Simulation summary

crystal & symmetry & system & functional & result \\
\hline
ZrN & P63/mmc & (10-10) surface, 5.5 Å film & MACE-MPA-0 (machine-learned potential) & surface energy 1.99 J/m2 \\
gallium(III) phosphide & - & (0001) film, around 13 angstroms thick, outermost gallium swapped out for indium & PBEsol & calculated band gap 0.00 eV \\